DFT results

At the DFT (PBEsol) level, HfSi (space group Cmmm) shows a N(E) within ~0.2 eV of E<sub>F</sub> of 0.439 states/eV per atom. At the DFT (PBE) level, HfTi<sub>2</sub>VSi<sub>4</sub> (space group Pmmm) shows a N(E) within ~0.2 eV of E<sub>F</sub> of 0.607 states/eV per atom. According to LAK, Hf<sub>3</sub>Cu<sub>4</sub>Ge<sub>2</sub> (space group P-62m) (+3.6% strain applied along the [11-20] axis) has a N(E) within ~0.2 eV of E<sub>F</sub> of 0.343 states/eV per atom. According to SCAN, Cd3Al (space group P4/mmm) (on the lattice of Ga3Al) has a N(E) within ~0.2 eV of E<sub>F</sub> of 0.339 states/eV per atom.